Simulation summary

r2SCAN meta-GGA run on SrCa4Mg2 intermetallic (space group Cmmm) finished: ΔEf = 0.03 eV atom⁻¹
r²SCAN+rVV10 run on HIK2 (space group Pnma) finished: ΔEf = -0.98 eV atom⁻¹